crystal  space group  method  result
tetragonal Mn4LaSi2  P4_2/mnm, tetragonal  r2SCAN  ρλ figure of merit along the worst transport axis 34.6 ×10⁻¹⁶ Ω m²
tetragonal MgSc2Y  I4/mmm, tetragonal  r2SCAN  ρλ figure of merit along the worst transport axis 69.1 ×10⁻¹⁶ Ω m²
tetragonal Ta4SeS  P4mm, tetragonal  r2SCAN+rVV10  ρλ figure of merit along the worst transport axis 38.0 ×10⁻¹⁶ Ω m²
tetragonal RuNi15Fe4  P4/mmm, tetragonal  r2SCAN  ρλ figure of merit along the worst transport axis 11.7 ×10⁻¹⁶ Ω m²; degree of spin polarization of the current 67 %
YZn  Cmcm  r2SCAN  ρλ figure of merit along the worst transport axis 24.5 ×10⁻¹⁶ Ω m²; degree of spin polarization of the current 10 %
tetragonal Au2HfMg  P4/mmm, tetragonal  r2SCAN  ρλ figure of merit along the worst transport axis 12.1 ×10⁻¹⁶ Ω m²; degree of spin polarization of the current -2 %
tetragonal Al4ScY3  P4/mmm, tetragonal  r2SCAN  ρλ figure of merit along the worst transport axis 36.1 ×10⁻¹⁶ Ω m²
hexagonal In6SrBa  P-6m2, hexagonal  r2SCAN  ρλ figure of merit along the worst transport axis 24.7 ×10⁻¹⁶ Ω m²
tetragonal tungsten silicide  -  r2SCAN  ρλ figure of merit along the worst transport axis 55.3 ×10⁻¹⁶ Ω m²
rhombohedral Sn2Nb3Hf3  R32, rhombohedral  r2SCAN  ρλ figure of merit along the worst transport axis 13.4 ×10⁻¹⁶ Ω m²
tetragonal Cu2Sc  I4/mmm, tetragonal  r2SCAN  ρλ figure of merit along the worst transport axis 16.0 ×10⁻¹⁶ Ω m²
Pd5In6  Immm  r2SCAN  ρλ figure of merit along the worst transport axis 18.9 ×10⁻¹⁶ Ω m²
Sc10As3P3  P-62m  r2SCAN  ρλ figure of merit along the worst transport axis 28.6 ×10⁻¹⁶ Ω m²
tetragonal Al4AgPd3Sr2  P-4m2, tetragonal  r2SCAN  ρλ figure of merit along the worst transport axis 22.8 ×10⁻¹⁶ Ω m²
BaLa3Mg4  Pmmm  r2SCAN  ρλ figure of merit along the worst transport axis 31.2 ×10⁻¹⁶ Ω m²
tetragonal AlYCa2  P4mm, tetragonal  r2SCAN  ρλ figure of merit along the worst transport axis 33.4 ×10⁻¹⁶ Ω m²
Pd3Zn4  R-3m  r2SCAN  ρλ figure of merit along the worst transport axis 10.1 ×10⁻¹⁶ Ω m²
NiIrSb6  C2/m  r2SCAN+rVV10  ρλ figure of merit along the worst transport axis 43.3 ×10⁻¹⁶ Ω m²
rhombohedral Zn4Rh3  R-3, rhombohedral  r2SCAN  ρλ figure of merit along the worst transport axis 16.9 ×10⁻¹⁶ Ω m²
tetragonal Ga6ZnHf  P4/mmm, tetragonal  r2SCAN  ρλ figure of merit along the worst transport axis 13.6 ×10⁻¹⁶ Ω m²
hexagonal NbSnS2  P6_3/mmc, hexagonal  r2SCAN  ρλ figure of merit along the worst transport axis 71.5 ×10⁻¹⁶ Ω m²
Sc2Pd4GaSn  R-3m  r2SCAN  ρλ figure of merit along the worst transport axis 14.5 ×10⁻¹⁶ Ω m²
tetragonal Pt5TiMg4  P4/mmm, tetragonal  r2SCAN  ρλ figure of merit along the worst transport axis 14.3 ×10⁻¹⁶ Ω m²; degree of spin polarization of the current -4 %
MnCo5Zn6  Immm  r2SCAN  ρλ figure of merit along the worst transport axis 29.4 ×10⁻¹⁶ Ω m²
orthorhombic ZnNi4Fe3  Pmmm, orthorhombic  r2SCAN  ρλ figure of merit along the worst transport axis 15.0 ×10⁻¹⁶ Ω m²; degree of spin polarization of the current 61 %
V4FeRu  P4/mmm  r2SCAN  ρλ figure of merit along the worst transport axis 15.1 ×10⁻¹⁶ Ω m²; degree of spin polarization of the current 5 %
tetragonal Zn2AuPtBa  I4mm, tetragonal  r2SCAN  ρλ figure of merit along the worst transport axis 16.4 ×10⁻¹⁶ Ω m²
tetragonal Be12Mn  I4/mmm, tetragonal  r2SCAN  ρλ figure of merit along the worst transport axis 21.3 ×10⁻¹⁶ Ω m²; degree of spin polarization of the current -17 %
monoclinic RhNi3Co2  C2/m, monoclinic  r2SCAN  ρλ figure of merit along the worst transport axis 11.7 ×10⁻¹⁶ Ω m²; degree of spin polarization of the current 54 %
orthorhombic CrWB  Pnma, orthorhombic  r2SCAN  ρλ figure of merit along the worst transport axis 11.3 ×10⁻¹⁶ Ω m²
Y4CBiSb  Cmcm  r2SCAN+rVV10  ρλ figure of merit along the worst transport axis 26.3 ×10⁻¹⁶ Ω m²; degree of spin polarization of the current 21 %
tetragonal PdNi3Ca2Sb4  P-4m2, tetragonal  r2SCAN  ρλ figure of merit along the worst transport axis 21.5 ×10⁻¹⁶ Ω m²